We ran GGA-PBE on ordered Zr₀.₅Ti₀.₅Se₀.₅S₁.₅ (space group Amm2) (remark: doubtful: it includes the strain energy of another functional's geometry) and found that its energy of mixing ΔE_mix (reference states: ZrTiS₄ and ZrTiSe₄, both in space group Cmmm) is -2.781 meV/atom.